Computed values

PBE+SOC run on PbSn2SSe2 (space group P-3m1) (remark: doubtful: it includes the strain energy of another functional's geometry) finished: E_f = -0.44 eV per atom
SevenNet-l3i5 (machine-learned potential) run on AgCuAs2S2 (space group Pmn21) finished: incompressibility = 53 GPa
rVV10 run on WMo3Se2Te6 (space group No. 44), Sb_Se, sublattice concentration 1/4 finished: substitution energy E_sub = 1.55 eV
PET-OMAD-S (machine-learned potential) run on (100)-oriented Al3P2As surface (space group No. 44), film thickness 3.9 Å finished: surface energy = 0.79 J m⁻²
PBEsol run on Mg5Cd (space group No. 189) finished: cell volume per atom = 21.6 Å³ per atom
PBEsol run on B2 KBr finished: ω_max(Γ) of the simulation cell = 116.1 1/cm
SevenNet-l3i5 (machine-learned potential) run on ThPt2Si2 (space group No. 129) finished: E_f = -1.13 eV per atom
PET-MAD-S 1.6+D3(BJ) (machine-learned potential) run on Al6As4SbP (space group C222) finished: E_f = -0.53 eV per atom
LDA run on Ga3PSb2 (space group No. 156), Hg_Ga (site 6 of 6), with 16.7% mercury finished: calculated energy gap between occupied and unoccupied states = 0.000 eV
PET-OMat-S (machine-learned potential) run on ZrSnS2Se2 (space group No. 10), two-dimensional (2D) nanosheet, 1-layer (remark: doubtful: it includes the strain energy of another functional's geometry) finished: E_f = -0.87 eV per atom
PBE+D3(BJ) run on BiVS4 (space group P-6m2) finished: mean density of states in a window of roughly ±0.4 eV centred on E_F = 0.676 states/eV per atom, degree of spin polarisation around E_F = -10.03 %, largest on-site spin moment = 0.857 μ_B
r2SCAN run on (11-20)-oriented CdBe4S3Se2 surface (space group No. 160), film thickness 5.4 Å finished: ionization potential (IP) = 6.43 eV